Computed values

compound	space group	case	measured	method	result
NiPdSi2(100) surface	P21, No. 4	d_slab = 4.5 Å	-	DFT-PBEsol	surface energy γ 1.00 J/m²
IrCoAl2	P4/mmm	neutral Ir-on-Co antisite, 32-atom cell, from the pure elements	-	DFT-PBEsol	E_f -0.58 eV
6H-cadmium iodide	P3m1, No. 156	-	-	PBE+D3(BJ)	cell parameter a 4.247 Å; unit cell dimension c 20.45 Å
3R-molybdenum disulfide	-	free-standing 2D crystal, 2L	-	HSE06@PBE	calculated E_gap 1.74 eV
CdSc2O4	Fd-3m, No. 227	neutral scandium-on-cadmium antisite, 28 atoms per supercell	-	PBE0	calculated maximum gap around the Fermi energy 4.618 eV; calculated E_gap (HOMO-LUMO) 0.000 eV
LaSc7	P-6m2, No. 187	-	-	PET-OMat-S (machine-learned potential)	volume 26.1 Å3/atom
ordered HgSe0.5Te0.5(11-20) surface	P3m1, No. 156	d_slab = 8.9 Å	-	DFT (LDA)	ionisation energy 5.36 eV
tetragonal copper cadmium germanium selenide(100) surface	-	d_slab = 8.6 Å	-	DFT-r2SCAN	electron affinity 4.86 eV
ordered Cs0.5K0.5Br	R-3m, No. 166	neutral cesium-on-potassium antisite, supercell size: 28 atoms, reference: pure elements	-	MACE-MPA-0 (machine-learned potential)	E_f -0.03 eV
LiSbTe2	P-3m1	(11-20) surface, 6.4 Å film	-	PET-MAD-S 1.6 (machine-learned potential)	surface energy γ 0.48 J/m²
Ga2PAs	P3m1	(11-20) surface, 3.9 Å film	-	DFT-PBEsol	surface energy γ 0.58 J/m²
tetragonal zirconia(100) surface	-	d_slab = 5.4 Å	ZrO2 (tetragonal, P42/nmc): mean surface energy 0.9 J/m² (nanostructure, surface enthalpy, nanocrystalline samples, area from XRD crystallite size, oxide melt solution calorimetry)	DFT-PBEsol	surface energy γ 1.76 J/m²